{"formula": "reaction NiCp(NO)* → Ni(Cp)* + NO* on Al/Ni-terminated NiAl(110) precovered with 3.0 (Cp) per nm²", "case": "surface cell area 1.64 nm²", "xc": "rev-vdW-DF2", "remark": "this method missed its lab check on clean surfaces' barriers", "activation barrier from the adsorbed reactant [eV]": 0.91}
{"formula": "*HCOOH → *CHOH + *O on CH2CHCH2*-precovered Rh(211), 2.8 CH2CHCH2* nm⁻²", "case": "surface cell area 1.07 nm²", "xc": "rev-vdW-DF2", "remark": "this method missed its lab check on clean surfaces' barriers; the barrier may be too high, as the path starts above the reactants' lowest state; the layer rearranges into a higher form than its reference, and a lower one may exist", "activation barrier from the adsorbed reactant [eV]": 1.11, "energy of the transition state relative to the gas-phase reactant [eV]": 0.53, "energy of the transition state less that on the clean surface, both relative to the gas [eV]": 0.63}